Calculated properties

| formula | case | method | remark | result |
|---|---|---|---|---|
| extra Ti atom in amorphous fluorosilicate glass (SiOF) with 7% F | mean over cells' lowest sites | HSE06 on r2SCAN geometries | not checked against measurements; the glass is a bond-switching model | (3+/2+) charge transition level above the VBM 0.95 eV; (2+/+) charge transition level above the VBM 4.10 eV; (+/0) charge transition level above the VBM 5.01 eV |
| cubic BAs | beryllium on the boron site neighboring antisite arsenic on the boron sublattice (Be_B–As_B), in its lowest form at each charge | HSE06 hybrid DFT | not checked against measurements | (0/-) charge transition level above the VBM 1.63 eV; pressure coefficient of ε(0/-1) − EV 2 meV/GPa; linear pressure coefficient of E_CBM − ε(0/-1) -9 meV/GPa |